| Crystal | System | Functional | Mo-O bond distance [Å] | Minimum Mo–Mo bond length [Å] | max. Mo-Mo bond distance [Å] | Mo–C bond length to the adsorbate [Å] |
|---|---|---|---|---|---|---|
| Mo(110), with half a layer of O in threefold hollows (2×1) | surface Mo atom (bonded to O and 10 Mo, and to C of the adsorbate; 1.2 Å below the adsorbate-free surface's top heavy atom) beside intact adsorbed CO2, coverage 0.89 per nm² | r²SCAN+rVV10 | 2.07 | 2.61 | 3.38 | 2.09 |